Simulation summary

r2SCAN on HSE06 geometries run on beta-Si3N4 (P63/m), interstitial Pt, charge +1, spin 1/2, about Ci symmetry finished: total spin-up minus spin-down population of the N atoms = 0.32 electrons, total spin-up minus spin-down population of the Pt atoms = 0.68 electrons, total spin-up minus spin-down population of the Si atoms = 0.01 electrons
DFT-HSE06 run on zinc oxide, complex of substitutional nitrogen on the oxygen site and a vacant zinc site, net charge +1, spin quantum number 1, approx. C1 local symmetry finished: total spin-up minus spin-down population of the N atoms = 0.87 electrons, total spin-up minus spin-down population of the O atoms = 0.96 electrons, total spin-up minus spin-down population of the Zn atoms = 0.17 electrons
r2SCAN on HSE06 geometries run on sinoite (disilicon dinitride oxide), oxygen–silicon divacancy, q = -3, S = 1/2, approximately C1 symmetry finished: total spin-up minus spin-down population of the N atoms = 0.27 electrons, total spin-up minus spin-down population of the O atoms = 0.02 electrons, total spin-up minus spin-down population of the Si atoms = 0.71 electrons
r2SCAN on HSE06 geometries run on α-quartz SiO2 (P3221), N on O's site next to P on Si's site, charge +1, spin 1/2, about C1 symmetry finished: total spin-up minus spin-down population of the N atoms = 0.82 electrons, total spin-up minus spin-down population of the O atoms = 0.18 electrons, total spin-up minus spin-down population of the P atoms = 0.00 electrons, total spin-up minus spin-down population of the Si atoms = 0.00 electrons
DFT-HSE06 run on rutile tin dioxide (P42/mnm), substitutional nitrogen on the oxygen site, +1 charge state, spin-1, near-Cs symmetry (remark: this charge is never the stable one) finished: total spin-up minus spin-down population of the N atoms = 1.67 electrons, total spin-up minus spin-down population of the O atoms = 0.34 electrons, total spin-up minus spin-down population of the Sn atoms = -0.01 electrons
r2SCAN on HSE06 geometries run on silicon, complex of nitrogen at an interstitial site and oxygen at an interstitial site, q = 0, S = 1/2, approximate Cs symmetry (remark: this charge is never the stable one) finished: total spin-up minus spin-down population of the N atoms = 0.02 electrons, total spin-up minus spin-down population of the O atoms = 0.01 electrons, total spin-up minus spin-down population of the Si atoms = 0.96 electrons
DD-PBE0 on HSE06 geometries run on cubic yttrium oxide (Ia-3), substitutional nitrogen on the oxygen site, q = +2, S = 1/2, approximately C1 symmetry finished: total spin-up minus spin-down population of the N atoms = 0.71 electrons, total spin-up minus spin-down population of the O atoms = 0.26 electrons, total spin-up minus spin-down population of the Y atoms = 0.04 electrons
r2SCAN on HSE06 geometries run on monoclinic zirconia (P21/c), nitrogen at an interstitial site, q = +2, S = 1/2, approximately C1 symmetry finished: total spin-up minus spin-down population of the N atoms = 0.65 electrons, total spin-up minus spin-down population of the O atoms = 0.33 electrons, total spin-up minus spin-down population of the Zr atoms = 0.02 electrons
DFT-HSE06 run on anatase titanium dioxide, substitutional nitrogen on the oxygen site, q = +2, S = 1/2, approximate Cs symmetry (remark: this charge is never the stable one) finished: total spin-up minus spin-down population of the N atoms = 0.72 electrons, total spin-up minus spin-down population of the O atoms = 0.32 electrons, total spin-up minus spin-down population of the Ti atoms = -0.03 electrons